Calculated properties

gaseous Al(C5Me5)⁺, doublet, cation of: (pentamethylcyclopentadienyl)aluminium
functional: ωB97X-D3(BJ)
stockholder (Hirshfeld) charge on Al: 0.55 e
Hirshfeld charge on the pentamethylcyclopentadienyl ligand: 0.45 e
Hirshfeld spin population on the Al atom: 0.85
Hirshfeld spin population on the pentamethylcyclopentadienyl ligand: 0.15

gaseous Al(O2CH)3⁺, doublet, rearranged, cation of: tris(formato)aluminium
functional: ωB97X-D3(BJ)
stockholder (Hirshfeld) charge on Al: 0.67 e
Hirshfeld spin population on the Al atom: 0.00

gaseous Al(vinyl)2⁺, singlet, cation of: divinylaluminium
functional: ωB97X-D3(BJ)
stockholder (Hirshfeld) charge on Al: 0.92 e
Hirshfeld charge on each vinyl ligand: 0.04 e

gaseous AlH3(NHMe2), name: (dimethylamine)trihydridoaluminium
functional: ωB97X-D3(BJ)
stockholder (Hirshfeld) charge on Al: 0.26 e
Hirshfeld charge on each terminal H atom bonded to the central Al: -0.20 e
Hirshfeld charge on the dimethylamine ligand: 0.34 e

gaseous AlH2(SH)⁻, doublet, anion of: dihydrido(sulfanyl)aluminium
functional: ωB97X-D3(BJ)
stockholder (Hirshfeld) charge on Al: -0.14 e
Hirshfeld charge on each terminal H atom bonded to the central Al: -0.24 e
Hirshfeld partial charge of the hydrosulfido ligand: -0.39 e
Hirshfeld spin population on the Al atom: 0.81
Hirshfeld spin population on each terminal H atom bonded to the central Al: 0.06
Hirshfeld spin population on the sulfanyl ligand: 0.09

gaseous AlBr3(CO)⁺, doublet, cation of: tribromo(carbonyl)aluminium
functional: ωB97X-D3(BJ)
stockholder (Hirshfeld) charge on Al: 0.45 e
lowest Br Hirshfeld atomic charge: -0.04 e
most positive Hirshfeld charge on a single Br atom: 0.14 e
carbonyl ligand Hirshfeld charge q(CO): 0.30 e
Hirshfeld spin population on the Al atom: 0.01
min. Hirshfeld spin on one Br atom: 0.00

gaseous Al(SH)⁻, doublet, anion of: (sulfanyl)aluminium
functional: ωB97X-D3(BJ)
remark: more diffuse functions might bind the anion more
stockholder (Hirshfeld) charge on Al: -0.57 e
Hirshfeld partial charge of the hydrosulfido ligand: -0.43 e
Hirshfeld spin population on the Al atom: 0.90
Hirshfeld spin population on the sulfanyl ligand: 0.10

gaseous AlMe(OAc), name: (acetato)(methyl)aluminium
functional: ωB97X-D3(BJ)
stockholder (Hirshfeld) charge on Al: 0.37 e
charge on the methyl ligand from Hirshfeld population analysis: -0.19 e
Hirshfeld charge on the acetato ligand: -0.18 e
Hirshfeld spin population on the Al atom: 0.80
integrated Hirshfeld spin density on the methyl group: 0.11
Hirshfeld spin population on the acetato ligand: 0.09

gaseous AlCl(NEtMe)⁺, singlet, rearranged, cation of: chloro(ethylmethylamido)aluminium
functional: ωB97X-D3(BJ)
stockholder (Hirshfeld) charge on Al: 0.76 e
stockholder (Hirshfeld) charge on Cl: -0.06 e

gaseous AlClI⁻, singlet, anion of: chloroiodoaluminium
functional: ωB97X-D3(BJ)
stockholder (Hirshfeld) charge on Al: -0.12 e
stockholder (Hirshfeld) charge on Cl: -0.41 e
stockholder (Hirshfeld) charge on I: -0.47 e

gaseous AlH2(NH3), name: amminedihydridoaluminium
functional: ωB97X-D3(BJ)
stockholder (Hirshfeld) charge on Al: 0.08 e
Hirshfeld charge on each terminal H atom bonded to the central Al: -0.19 e
Hirshfeld charge of the ammine ligand: 0.30 e
Hirshfeld spin population on the Al atom: 0.83
Hirshfeld spin population on each terminal H atom bonded to the central Al: 0.06
Hirshfeld spin population on coordinated ammonia: 0.06

gaseous AlBr3(py)⁻, doublet, anion of: tribromo(pyridine)aluminium
functional: ωB97X-D3(BJ)
stockholder (Hirshfeld) charge on Al: 0.36 e
charge on each bromine atom by Hirshfeld partitioning: -0.29 e
Hirshfeld charge on the pyridine ligand: -0.47 e
Hirshfeld spin population on the Al atom: 0.03
spin population (Hirshfeld) of each bromine atom: 0.00
Hirshfeld spin population on the pyridine ligand: 0.96

gaseous AlMe2(NCO)⁺, doublet, cation of: (isocyanato)dimethylaluminium
functional: ωB97X-D3(BJ)
stockholder (Hirshfeld) charge on Al: 0.81 e
minimum Hirshfeld partial charge on any one CH3 ligand: 0.04 e
highest signed partial charge on one Me ligand (Hirshfeld partitioning): 0.30 e
Hirshfeld charge on the isocyanato ligand: -0.15 e
Hirshfeld spin population on the Al atom: 0.12
min. Hirshfeld spin on one Me ligand: 0.16